- KCuTe in P63/mmc: r2SCAN, of the electrons alone refractive index 2.553
- LiNi₂Al₄ in #123: DFT-r2SCAN density 4.07 g/cm^3, cohesive energy 4.09 eV atom⁻¹, DOS at the Fermi level 0.342 per eV per atom